DFT results

According to r2SCAN meta-GGA, tetragonal CsKNa2Te2 in P4mm has a formation enthalpy of -1.21 eV/atom.
According to rSCAN, AgYScAl in F-43m has a formation enthalpy of -0.40 eV/atom.